According to BSE on r²SCAN, HoAlO3 [Pnma] has a linear dichroism of the O K edge of 1.40 Mb and a depth of the O K edge's first peak under the conduction band by the Bethe-Salpeter equation of 0.6 eV. At the HSE06 with spin-orbit coupling where it matters, at 300 K level, olivine-type Mg2SnS4 shows a density-of-states mass of the electrons in HSE06 of 0.51 mₑ. At the r²SCAN level, vanadium phosphide (V2P) [#62] shows a resistivity at 300 K of a square wire 8 nm wide in r2SCAN, with any correction for spin-orbit coupling of 50.8 μΩ cm, a Drude lifetime of the electrons at 300 K in r2SCAN, with any correction for spin-orbit coupling of 7.7 fs, a phonon-limited resistivity at 77 K by Ziman's formula in r2SCAN, with any correction for spin-orbit coupling of 4.94 μΩ cm, a plasma energy in r2SCAN, with any correction for spin-orbit coupling of 3.67 eV, a rise of the phonon-limited resistivity with temperature at 300 K in r2SCAN, with any correction for spin-orbit coupling of 0.392 % per K and a ratio of the highest to the lowest resistivity by direction in r2SCAN, with any correction for spin-orbit coupling of 1.36. According to HSE06+D3, ordered CdSe0.5S0.5 [#122] has a formation energy of -0.71 eV per atom. According to Ziman's formula (on r²SCAN's electron-phonon coupling, with PBEsol's spin-orbit correction), Sc6Bi5Te [C2/m] has a rise of the phonon-limited resistivity with temperature at 300 K in r2SCAN, with any correction for spin-orbit coupling of 0.363 % per K. According to Meep, on r²SCAN+U with the gap of HSE06, Zn3CoFe8O16 [R3m] (gap: HSE06, wavelength: 365, period: 100, width: 30, height: 150) has a wire-grid extinction ratio at 365 nm of 4.0 dB and a wire-grid transmittance at 365 nm of 88 %. According to HSE06, zinc tin fluoride (ZnSnF4) [#2] has a calculated band gap of 4.46 eV. According to r²SCAN+rVV10, Sc2PbTe [R-3m] has a shear modulus of 35 GPa and a Young's modulus of 90 GPa.